At the r²SCAN on PBEsol geometries level, randomly placed Ag atoms on Mo sites in Mo in Im-3m (3.0 per 100 lattice sites) shows a rough proportion of the projected density of states (PDOS) at the Fermi energy due to molybdenum of 98 % and a rough proportion of the projected density of states (PDOS) at the Fermi energy due to silver of 2 %.